## Ge₄Nb₃Sb₂TaZn₂ (#107)
r2SCAN+rVV10 results
remark: doubtful: it includes the strain energy of another functional's geometry
E_form: -0.09 eV/atom

## C₂MoSi (#156)
DFT (r2SCAN) results
E_form: 0.21 eV/atom

## GaInSeTe (#5)
AM05 results
remark: doubtful: it includes the strain energy of another functional's geometry
E_form: -0.34 eV/atom

## WReO6 (P4/mmm)
DFT-LDA results
remark: doubtful: it includes the strain energy of another functional's geometry
E_form: -2.25 eV/atom